DFT results

[HSE06] 4H-SiC (P63mc), Si on C's site next to vanadium (V, which isn't a vacancy) on Si's site, 4H polytype, charge +2, spin 1/2, on the hexagonal site of C and the hexagonal site of Si, about Cs symmetry, nucleus: C with 4 Si at 1.84 to 1.89 Å, 3.68 Å from the atom with the most spin, mean of 2 alike: isotropic ¹³C hyperfine coupling constant = 3.84 MHz, ¹³C anisotropic hyperfine parameter b (A∥ = a + 2b) = 0.79 MHz, Voronoi spin population of the atom = 0.003 electrons, s-orbital spin population in the atom's PAW sphere = 0.001 electrons, integrated p spin density inside the atomic PAW sphere = 0.002 electrons
[PBEsol on HSE06 geometries] C (Fd-3m), Hf on C's site, charge -1, spin 1/2, about D2d symmetry, nucleus: C with 4 C at 1.54 to 1.57 Å, 2.96 Å from the atom with the most spin, mean of 8 alike: isotropic ¹³C hyperfine coupling constant = 12.6 MHz, ¹³C anisotropic hyperfine parameter b (A∥ = a + 2b) = 0.28 MHz, Voronoi spin population of the atom = 0.010 electrons
[HSE06] monoclinic gallium oxide, C(O)–Fe(Ga) pair, charge +3, spin 2, on the Ga site with 6 O at a mean 2.00 Å and the O site with 3 Ga at a mean 1.87 Å, about Cs symmetry, nucleus: C with 3 O at 1.29 Å and 1 Fe at 2.49 Å, part of the defect, 2.49 Å from the atom with the most spin: isotropic ¹³C hyperfine coupling constant = -0.68 MHz, ¹³C anisotropic hyperfine parameter b (A∥ = a + 2b) = 0.95 MHz, Voronoi spin population of the atom = -0.001 electrons, s-orbital spin population in the atom's PAW sphere = -0.001 electrons, integrated p spin density inside the atomic PAW sphere = -0.006 electrons
[HSE06] wurtzite AlN (P63mc), C on N's site next to O on N's site, charge +1, spin 1/2, about C1 symmetry, nucleus: C with 4 Al at 1.91 to 2.04 Å, part of the defect and with the most spin: isotropic ¹³C hyperfine coupling constant = 19.8 MHz, ¹³C anisotropic hyperfine parameter b (A∥ = a + 2b) = 55.1 MHz, Voronoi spin population of the atom = 0.611 electrons, s-orbital spin population in the atom's PAW sphere = 0.014 electrons, integrated p spin density inside the atomic PAW sphere = 0.311 electrons